Calculated properties

| Compound | Space group | Case | experimental value | Theory | Result |
|---|---|---|---|---|---|
| Hf-V-Al compound Hf2VAl3 | R-3m | - | - | r²SCAN | 5d orbital population per Hf atom (occupied states) 3.0; Hf 5d-band center vs. EF (occupied states) -1.62 eV; 3d orbital population per V atom (occupied states) 3.9; V 3d-band center vs. EF (occupied states) -1.36 eV; 3p orbital population per Al atom (occupied states) 2.4; Al 3p-band center vs. EF (occupied states) -3.15 eV |
| CuRu3O12 | R3c | - | - | HSE | theoretical E_gap 0.24 eV |
| Sr2BrClF2 | P4mm | - | - | r2SCAN with spin–orbit coupling | r²SCAN energy gap with spin-orbit interaction 6.03 eV |
| YRh3In2 | P-3m1 | - | - | r²SCAN | density of electronic states at εF 0.30 per eV per atom |
| MgSe | R3m | - | MgSe (halite type, Fm-3m): refractive index 2.48 (at 589 nm); MgSe (rock-salt, Fm-3m): electronic permittivity 5.95 | r2SCAN+rVV10 shifted to the HSE06 gap | long-wavelength limit of the optical refractive index n∞ 2.09; electronic dielectric constant 4.36; index of refraction at 589 nm 2.17; optical birefringence (λ → ∞) 0.011; birefringence at a wavelength of 589 nm 0.014; Abbe number Vd 19 |
| melilite-type Ba2FeGe2O7 | - | - | - | r2SCAN+U | electron density-of-states effective mass 0.45 m0; effective density of states in the conduction band at room temperature 7.6e+18 per cm³; energy offset of the next same-spin conduction band 1.28 eV; density of states effective mass of holes 25 m0; effective valence band density of states (300 K) 3.1e+21 per cm³; splitting between the top valence band and the next same-spin band 1.49 eV |
| scandium ruthenium antimonide (Sc6RuSb2) | P-62m | 99Ru nuclear gamma resonance (NGR) spectrum | - | r²SCAN | δ(Ru) relative to metallic Ru 0.32 mm/s; electric quadrupole interaction parameter eQV_zz for ruthenium 0.61 mm/s; electric field gradient Vzz at Ru 7.83 ×10²¹ V/m²; ηQ(Ru) 0.07 |
| cadmium aluminum oxide (CdAl4O7) | C2/c | - | - | HSE | theoretical E_gap 4.92 eV |
| Y-Zr-Al compound YZr3Al8 | R3m | - | - | r²SCAN | density of electronic states at εF 0.40 per eV per atom |
| Ca-Ag-Sn compound CaAgSn | P-6m2 | - | - | r²SCAN | C_abs/V of a small sphere in water (400–700 nm) 16 μm²/μm³; C_abs/V of a small sphere in water (700–1350 nm) 4.3 μm²/μm³ |
| strontium tin phosphide (SrSnP) | P4/nmm | - | - | r2SCAN+rVV10 | CIE 1976 lightness 70; a* (CIELAB colour) -3; yellowness (b*) 11; C* (CIELAB color) 12 |
| Ba5Bi2Sb | Pbam | 121Sb Mössbauer spectrum | - | r2SCAN+rVV10 | Sb IS vs. InSb 0.78 mm/s; electric quadrupole interaction parameter eQV_zz for antimony -5.69 mm/s; electric field gradient Vzz at Sb 13.0 ×10²¹ V/m²; ηQ(Sb) 0.34 |
| AcTc2O8I | P-3m1 | - | - | HSE | theoretical E_gap 2.29 eV |
| BiVO3F | P21/c | - | - | r2SCAN+U | theoretical E_gap 1.76 eV |
| strontium cobalt chloride (SrCoCl4) | I41/a | - | - | r2SCAN+U+rVV10 | m* of holes parallel to the (001) plane 10 m0 |
| Y10Sb3Te3 | P-62m | - | - | r2SCAN+rVV10 | density of electronic states at εF 0.47 per eV per atom |